Computed values

With r2SCAN+rVV10, we obtain for a free-standing (101) film of 8 cation layers cut from polar orthorhombic (Pca21) Hf0.5Zr0.5O2 (polar axis c, Hf and Zr in alternate planes, with 2 H2O taken up on each face per 37 Å² cell) (remark: not checked against measurements; it may have no barrier to the lower form; only metastable) an average M–H2O bond length for H2O attached to 1 metal center at the P− surface of 2.27 Å and a mean Bader charge on H2O bonded to 1 cation at the negative polar face of 0.02 e.